Mg2SnO4 (space group Cmc21) by r2SCAN+D3(BJ) => ε∞ (isotropic average) 3.508, direction-averaged n(0) 1.873
BaTe (space group Pm-3m, #221), -1.5% equibiaxial strain in (001), other strain components zero by DFT-PBEsol (remark: doubtful) => ε∞ (isotropic average) 9.834, direction-averaged n(0) 3.136 [expt.: unstrained BaTe (Fm-3m): refractive index 2.52 (at 535 nm); unstrained BaTe (rock-salt, Fm-3m): electronic permittivity 5.66]
BeMgSe2 (space group C2, #5) by DFT (r2SCAN) => ε∞ (isotropic average) 4.924, direction-averaged n(0) 2.219
ordered Ba0.5Sr0.5O2 (space group Pmmn, #59), superlattice, 2/2 stacking by r2SCAN+D3(BJ)-ATM => ε∞ (isotropic average) 3.111, direction-averaged n(0) 1.764
Li2Ba2SbBi (space group P-6m2, #187) by DFT-PBEsol (remark: doubtful) => ε∞ (isotropic average) 11.74, direction-averaged n(0) 3.426
CsRbTl2Hg2S4 (space group P2, #3), (001) in-plane biaxial strain of +1% by DFT-PBEsol => ε∞ (isotropic average) 5.290, direction-averaged n(0) 2.300
BaPBiO6 (space group P312), on the lattice of BaVBiO6 by DFT-PBEsol (remark: doubtful) => ε∞ (isotropic average) 5.152, direction-averaged n(0) 2.270
Ba5SrO2S4 (space group C2/m, #12) by DFT-PBEsol => ε∞ (isotropic average) 4.937, direction-averaged n(0) 2.222